First-principles data

| compound | space group | system | experimental value | method | result |
|---|---|---|---|---|---|
| Ge5Te6 | R-3 | - | - | HSE06 | calculated VBM–CBM gap 0.51 eV |
| CdBe2Se3 | Cmc21 | temperature: 900, bands: hse06, doping: 20 | - | Boltzmann transport at a constant relaxation time (r2SCAN's bands fitted to HSE06's, with spin-orbit coupling) | S (p-type, 10²⁰ cm⁻³, 900 K, constant τ) 250 μV K⁻¹; p-type conductivity mass at 900 K and a doping level of 10²⁰ cm⁻³ 0.89 m₀; Fermi surface complexity factor at 900 K for a hole concentration of 10²⁰ cm⁻³ 1.3; peak thermoelectric power factor (PF) for holes at 900 K with a constant relaxation time of 10 fs 26.4 μW/(cm K²); peak thermoelectric power factor (PF) for holes along the most favourable axis at 900 K with a constant relaxation time of 10 fs 31.0 μW/(cm K²); ratio of the maximum p-type power factor along the best axis to the worst-axis power factor at the same carrier concentration and 900 K 1.4 |
| Pu3Al | Pm-3m | - | Pu3Al (phase not stated): density = 13.459 g/cm³ (X-ray density) | r2SCAN | ρ 12.58 g cm⁻³; energy above the lowest-energy combination of other phases -125 meV atom⁻¹; E_coh 3.65 eV/atom; total density of states (TDOS) at E_F 0.66 per eV per atom |
| terbium monotelluride | Fm-3m, no. 225 | - | - | r2SCAN | G-modulus 26 GPa; Young's modulus E 70 GPa |